Calculated properties

r²SCAN predicts that Zr2PdZn (space group P4/mmm, No. 123) has a n(Zr 4d) per atom summed over filled states of 3.2, a band center ε_4d − E_F of occupied Zr states of -1.99 eV, a n(Pd 4d) per atom summed over filled states of 9.2, a band center ε_4d − E_F of occupied Pd states of -3.78 eV, a n(Zn 3d) per atom summed over filled states of 9.9 and a band center ε_3d − E_F of occupied Zn states of -7.28 eV.